First-principles data

r2SCAN+rVV10 gives a (131)-oriented surface of rubidium sodium lead oxide RbNaPbO3 [Cmcm] a surface energy of 0.7 J/m².

r²SCAN gives the (001) surface of Ba2NiZn [Amm2] (no spin) a surface energy of 0.2 J/m².

r²SCAN predicts that the (100) surface of tetragonal Na3PS4 [P-421c] has a surface energy of 0.3 J/m².

r²SCAN predicts that a (111)-oriented surface of scandium iron rhodium boride Sc2FeRh5B2 [P4/mbm] has a surface energy of 2.4 J/m².

r2SCAN+rVV10 gives a LiSrB3S6(001) slab [Cc] a surface energy of 0.3 J/m².

r2SCAN+rVV10 gives a (22-1)-oriented surface of potassium lead selenide K2Pb2Se3 [C2/c] a surface energy of 0.3 J/m².

r²SCAN predicts that the (101) surface of Mg2TeSe [P-4m2] has a surface energy of 0.5 J/m².

r²SCAN gives the (010) surface of TaAlB [Cmcm] a surface energy of 1.7 J/m².